Calculated properties

With a learned potential (on structures that it relaxed and DFT didn't), we obtain for K2Ca6Si4O15 (P2/c) (ion: H, by: interstitial, directions: 3) a ML-potential 3D percolation barrier for interstitial H migration of 1.559 eV.
With a learned potential (on structures that it relaxed and DFT didn't), we obtain for monoclinic Y2O2(O2) (#12) (ion: H, by: interstitial, directions: 3) a ML-potential 3D percolation barrier for interstitial H migration of 1.218 eV.